| Compound | Space group | System | Functional | Remark | Result |
|---|---|---|---|---|---|
| α-quartz silica | - | fluorine–germanium defect pair (F_O–Ge_Si), charge 0, C1 symmetry, atom: the defect's F, with 1 Si as neighbours | r2SCAN | - | single-atom (Einstein) wavenumber (stiffest axis, with all other atoms held) 732 cm-1; single-atom (Einstein) wavenumber (middle axis, with all other atoms held) 239 cm-1; single-atom (Einstein) wavenumber (softest axis, with all other atoms held) 222 cm-1 |
| β-silicon nitride | - | carbon–phosphorus defect pair (C_N–P_Si), charge +1, Cs symmetry, atom: the defect's C, with 1 P and 2 Si as neighbours | HSE06 at r²SCAN's lattice | - | single-atom (Einstein) wavenumber (stiffest axis, with all other atoms held) 914 cm-1 |
| c-silicon | - | aluminum–copper defect pair (Al_Si–Cu_i), charge 0, C3v symmetry, atom: the defect's Al, with 4 Si and 1 Cu as neighbours | RPBE at r²SCAN's lattice | - | single-atom (Einstein) wavenumber (stiffest axis, with all other atoms held, 64-site cell, one k-point) 436 cm-1 |
| 4H-silicon carbide | - | oxygen interstitial (O_i), 4H polytype, charge -2, C3v symmetry, atom: the defect's O, with 4 Si as neighbours | HSE06 at r²SCAN's lattice | further local modes may be missing | single-atom (Einstein) wavenumber (stiffest axis, with all other atoms held) 668 cm-1 |
| orthorhombic hafnium oxide (HfO2) | #29 | silicon–silicon defect pair (Si_Hf–Si_Hf), charge 0, C1 symmetry, atom: the defect's Si with the shorter distance to its nearest O, with 5 O as neighbours | r2SCAN | - | single-atom (Einstein) wavenumber (stiffest axis, with all other atoms held) 560 cm-1; single-atom (Einstein) wavenumber (middle axis, with all other atoms held) 505 cm-1; single-atom (Einstein) wavenumber (softest axis, with all other atoms held) 396 cm-1 |